HSE06 + SOC predicts that hole transport in Mg2O7V2 [P-1] (remark: The holes are so heavy that they may hop rather than move in bands, which the calculation assumes) has a Seebeck coefficient at room temperature and a carrier concentration of 1e+18 cm⁻³ of 715 μV K⁻¹, a Seebeck coefficient at room temperature and a carrier concentration of 1e+19 cm⁻³ of 517 μV K⁻¹, a Seebeck coefficient at room temperature and a carrier concentration of 1e+20 cm⁻³ of 324 μV K⁻¹ and a Seebeck coefficient at room temperature and a carrier concentration of 1e+21 cm⁻³ of 151 μV K⁻¹. HSE06 + SOC predicts that hole transport in CsGa7 [R-3m] has a Seebeck coefficient at room temperature and a carrier concentration of 1e+18 cm⁻³ of -35 μV K⁻¹, a Seebeck coefficient at room temperature and a carrier concentration of 1e+19 cm⁻³ of -35 μV K⁻¹ and a Seebeck coefficient at room temperature and a carrier concentration of 1e+21 cm⁻³ of 1 μV K⁻¹. HSE06 + SOC gives hole transport in Cu2Se4SnZn [I-42m] a Seebeck coefficient at room temperature and a carrier concentration of 1e+18 cm⁻³ of 482 μV K⁻¹, a Seebeck coefficient at room temperature and a carrier concentration of 1e+19 cm⁻³ of 290 μV K⁻¹, a Seebeck coefficient at room temperature and a carrier concentration of 1e+20 cm⁻³ of 130 μV K⁻¹ and a Seebeck coefficient at room temperature and a carrier concentration of 1e+21 cm⁻³ of 54 μV K⁻¹. r2SCAN + SOC predicts that hole transport in Ca3P2 [C2/m] has a Seebeck coefficient at room temperature and a carrier concentration of 1e+21 cm⁻³ of 62 μV K⁻¹.